First-principles data

* ordered PbTe0.875Se0.125 in Fmm2, orthorhombic: HSE06 hybrid DFT (remark: doubtful: it includes the strain energy of another functional's geometry) energy of mixing ΔE_mix (reference states: PbTe and PbSe, both in space group Cmcm) 5.830 meV atom⁻¹